With HSE06 ΔSCF on r2SCAN+rVV10 geometries, we obtain for a surface Ga atom (bonded to 5 O; 1.7 Å below the adsorbate-free surface's top heavy atom) beside the adsorbed product of the step Hf(NMe2)4 → Hf(NMe2)3* + NMe2* on bare (010) face of beta-Ga₂O₃ (coverage = 0.73/nm2) (remark: its lab check passed, but had no case like this; the surface is metastable, as it has a lower form; the product may have lower forms) a Ga 2p3/2 relative binding energy (substrate line set to zero) of 0.63 eV.
Calculations on a surface Ga atom (bonded to 3 N, and to Cl of the adsorbate; 0.1 Å below the adsorbate-free surface's top heavy atom) beside reacted AlMe2Cl (split into CH3AlCl (on Ga and N) and CH3 (on Ga)) on pristine GaN(10-10) (coverage = 1.01/nm2) with r2SCAN ΔSCF on r2SCAN+rVV10 geometries (remark: its lab check passed, but had no case like this; other products may be lower) yield a Ga 2p3/2 relative binding energy (substrate line set to zero) of 0.51 eV, a Ga 2p3/2 initial-state shift vs. the substrate line of 0.40 eV and a final-state term of ΔEB(Ga 2p3/2) relative to the substrate peak of 0.11 eV.